Simulation summary

Calculations on YSiS3 (No. 14) with DFT (r2SCAN) yield an electrons per atom (filled shells, Y 4d) of 1.6, an electrons per atom (filled shells, Si 3p) of 2.4, an electrons per atom (filled shells, S 3p) of 4.7 and a band centre from the valence band top (filled shells, S 3p) of -2.67 eV.
Calculations on Tl2Al2Sb2O7 (No. 164) with DFT (r2SCAN) yield a mean electron mass of 0.57 m_e.
Calculations on KHCl2 (I4/mcm) with r²SCAN+rVV10 shifted to the HSE06 gap yield a refractive index at long wavelengths of 1.63, an electronic permittivity of 2.67, a refractive index at 589 nm of 1.65, a birefringence at long wavelengths of 0.120, a birefringence at 589 nm of 0.128 and a Abbe number of 48.
With DFT (r2SCAN), we obtain for NaTeF5 (No. 62) a mean Bader basin volume (Na) of 8.3 Å³, a mean Bader basin volume (Te) of 17.7 Å³ and a mean Bader basin volume (F) of 15.9 Å³.